First-principles data

W2Re2AlSi7 (Imm2) by DFT (r2SCAN) => E_form -0.33 eV/atom
orthorhombic Gd2O5Ti by DFT (r2SCAN) => bulk modulus B0 142 GPa
OsRu2W (Cmcm, No. 63), slab: large by RPBE => DFT (RPBE) adsorption energy for O* -0.60 eV
CsCuAl2Te4 (Ima2), (100) surface by r2SCAN+rVV10 => ionization energy 3.10 eV
MgRu2Si2Zn (P-4m2, No. 115) by DFT (r2SCAN) => mass per unit volume 7.21 g/cm³, energy above the convex hull of competing phases 159 meV per atom, E_coh per atom 4.53 eV/atom, total density of states (TDOS) at EF 0.21 per eV per atom
Cd2Ru4Ta3 (I4/mmm, No. 139) by DFT (r2SCAN) (remark: the magnetic order is undecided) => magnetic moment per atom 0.04 μB per atom
(01-13) AgGa2NaO4 surface (P-3m1, No. 164) by DFT (r2SCAN) => E_surf 0.96 J m-2
NO3Sr2Ta (Immm, No. 71) by DFT (r2SCAN) => atomic volume 14.7 A^3/atom
N5Nb3 (Cmcm, No. 63) by the RPA on the rivals' mixture (on r2SCAN's orbitals) => energy above the mixture of competing phases (RPA) 128 meV per atom
InO6Tl3 (Ia-3, No. 206) by hybrid DFT (HSE06) => magnetic moment per atom 0.00 μB per atom
CsPt2Sn (P63/mmc, No. 194) by DFT (r2SCAN) => shear modulus G 16 GPa, Young's modulus of elasticity 44 GPa
Ba8Ta14WTcO48 (C2) by DFT (r2SCAN) => E_form -3.15 eV/atom
Al2Ba2La8O3Te2 (I4/mmm, No. 139) by r2SCAN+rVV10 => mass per unit volume 6.14 g/cm³, E_coh per atom 5.16 eV/atom, total density of states (TDOS) at EF 0.777 per eV per atom
double perovskite CdO6Sr2W (P21/c, No. 14) by r2SCAN+rVV10 => shear modulus G 56 GPa, Young's modulus of elasticity 150 GPa
Al18Au17BiS36 (Amm2, No. 38) by B3LYP => magnetic moment per atom 0.00 μB per atom
Gd2Ge2O7 (P41212) by BEEF-vdW => mass per unit volume 6.12 g/cm³; vs measured: Gd2Ge2O7 (phase not stated): density 6.7 g/cm³
KCu2Si2 (I4/mmm), (105) surface by DFT (r2SCAN) => vacuum work function 2.66 eV
(201) Mn4N5Sc surface (C2/m, No. 12) by DFT (r2SCAN) => E_surf 1.33 J m-2
Zn4TeS3 (R3m) by hybrid DFT (HSE06) => theoretical band gap 1.20 eV
C9F6NaSc7Ta4W (P1, No. 1) by DFT (r2SCAN) => E_form -1.78 eV/atom
Rh4Te4Zr3 (P-43m, No. 215) by hybrid DFT (HSE06) => theoretical band gap 1.39 eV
CaMg7O32S7W (P1, No. 1) by r2SCAN0 => magnetic moment per atom 0.00 μB per atom
Ga4I4MgSnTe4 (P3m1, No. 156) by DFT (r2SCAN) => bulk modulus B0 15 GPa
AlSb2 (Cmc21) by hybrid DFT (HSE06) => theoretical band gap 0.95 eV
(201) CuLiNaP surface (Pmn21, No. 31) by DFT (r2SCAN) => E_surf 0.52 J m-2
BrFGa2La5Ni2PtSi3 (P3m1, No. 156) by r2SCAN+rVV10 => shear modulus G 35 GPa, Young's modulus of elasticity 90 GPa
BGdMgO4 (Pnma, No. 62) by hybrid DFT (HSE06) => theoretical band gap 7.01 eV
Nb2C (R-3m) by DFT (r2SCAN) => mass per unit volume 7.70 g/cm³, E_coh per atom 7.30 eV/atom, total density of states (TDOS) at EF 0.688 per eV per atom; vs measured: Nb2C (Mo2C type, hexagonal, P63/mmc): density 7.85 g/cm³ (calculated from the lattice); Nb2C (hexagonal, P63/mmc): cohesive energy 8.1 eV per atom (atomization energy from thermochemical data at 298 K)
(001) B2SiTa2 surface (Pmmn, No. 59) by DFT (r2SCAN) => E_surf 1.87 J m-2
Hf14Li7N18 (C2/m, No. 12), compare: mixture by PBEsol against the same mixture relaxed again => ΔE vs. competing-phase mixture (PBEsol) 12 meV per atom
HfTiS6 (Pm) by r2SCAN+rVV10 => mass per unit volume 4.45 g/cm³, energy above the convex hull of competing phases 10 meV per atom, E_coh per atom 5.02 eV/atom
B2HfO6Pb (R-3, No. 148) by DFT (r2SCAN) => magnetic moment per atom 0.00 μB per atom